First-principles data

KMo3HTe3 [P63/m]; r2SCAN+rVV10; volume: 23.1 Å^3/atom
trigonal AcCdSnH [P3m1, no. 156]; r2SCAN+rVV10; volume: 23.1 Å^3/atom